When TiSnSSe3 (P3m1) is calculated with SevenNet-l3i5+D3(BJ) (machine-learned potential), the C44 is 9.52 GPa and the ν (Hill average) is 0.292.